First-principles data

Formula	Space group	System	Theory	N(E) within ~0.2 eV of E_F [states/eV per atom]
AgCuRh	#156	-	RPBE	0.859
MoN	#194	(0001) in-plane biaxial strain of -1.5%	AM05	0.395